Simulation summary

DFT-LDA predicts that CuNiMnIn [P4/mmm] (2 + 2 superlattice) has a mean density of states in a window of roughly ±0.4 eV centred on E_F of 0.565 states/eV per atom, a spin polarisation of the electronic states near the Fermi level of -27.92 % and a maximum spin magnetic moment on a single atom of 3.440 μ_B.
PET-OMat-S (machine-learned potential) predicts that Cd2Hg2S3Se [Amm2] (1 + 1 superlattice) has a G_VRH of 16.21 GPa, an isotropic Young's modulus in the Voigt–Reuss–Hill (VRH) scheme of 43.79 GPa and a largest normal-mode wavenumber at the simulation cell's Brillouin-zone center of 261.4 cm-1.